crystal  space group  method  result
tetragonal Ti2CrCo  P4/mmm  r2SCAN  rigidity modulus 90.7 GPa; elastic modulus (E) 225 GPa; Poisson ratio 0.24; ρ 6.23 g/cm3; bulk modulus B 144 GPa; universal anisotropy 0.04
triclinic Ba2Ru7O18  P-1  r2SCAN  elastic stiffness C11 240 GPa; elastic stiffness C12 88.1 GPa; elastic stiffness C13 86.6 GPa; elastic stiffness C22 261 GPa; elastic stiffness C23 95.4 GPa; elastic stiffness C33 188 GPa
TlU(PO4)2  P-3m1  r²SCAN+U  me* in the ab plane 2.8 m₀
cubic TiCoNiGa  F-43m  r2SCAN  elastic stiffness C11 259 GPa; elastic stiffness C12 140 GPa; elastic stiffness C44 136 GPa
orthorhombic SrCaAg3  Cmcm  r2SCAN  visible light transmission (VLT) through a 10 nm film 42 %; hyperbolic bandwidth 0.00 eV; average interband ε₂ between 800 and 2500 nm 25
C8H15N3O3S  P-1  r²SCAN+rVV10  energy above the convex hull 269 meV/atom; cohesive energy 4.31 eV per atom; ρ 1.46 g/cm3
orthorhombic Sr2NiIrGe2  Ibam  r²SCAN+rVV10  imaginary dielectric function ε2 (interband only) at 0.5 eV 31; imaginary dielectric function ε2 (interband only) at 0.75 eV 27; imaginary dielectric function ε2 (interband only) at 1 eV 24; imaginary dielectric function ε2 (interband only) at 1.25 eV 19; imaginary dielectric function ε2 (interband only) at 1.5 eV 16; imaginary dielectric function ε2 (interband only) at 2 eV 12
monoclinic CuZrS3  P21/m  r2SCAN  average Bader volume per Cu atom 11.7 Å3; average Bader volume per Zr atom 12.3 Å3; average Bader volume per S atom 21.3 Å3